DFT results

Compound & Symmetry & Case & Theory & V–P distance to the 4 nearest P neighbors [Å] & V–P bond-stretching force constant (4 nearest P neighbours) [eV/Å²] \\
\hline
cubic indium(III) phosphide & F4̄3m & In-site vanadium, neutral defect with 2 unpaired electrons & r2SCAN meta-GGA & 2.41 & 6.1 \\